PdBiSr2O6 (P2_1/c) by DFT-r2SCAN -> closest Pd–O contact distance 2.04 Å, closest Bi–O contact distance 2.15 Å, closest Sr–O contact distance 2.52 Å
K2PaNpO6 (Fm-3m) by DFT-r2SCAN -> closest Np–O contact distance 2.14 Å, closest Pa–O contact distance 2.17 Å, closest K–O contact distance 3.05 Å
PuCl6 (R-3) by r2SCAN+rVV10 -> closest Pu–Cl contact distance 2.45 Å
Cu2GeTe2 (C2/c) by r2SCAN+rVV10 -> closest Cu–Cu contact distance 2.49 Å, closest Cu–Te contact distance 2.55 Å, closest Cu–Ge contact distance 2.61 Å
VLuO4 (P4/nbm) by DFT-r2SCAN -> closest V–O contact distance 1.73 Å, closest Lu–O contact distance 2.32 Å
Ru2Sb3As (Pm) by DFT-r2SCAN -> closest Ru–As contact distance 2.51 Å, closest Ru–Sb contact distance 2.61 Å
Bi7Li3S12 (C2/m) by DFT-r2SCAN -> closest Li–S contact distance 2.52 Å, closest Bi–S contact distance 2.58 Å
NiTlF6 (P-1) by r2SCAN+U -> closest Ni–F contact distance 1.81 Å, closest Tl–F contact distance 2.08 Å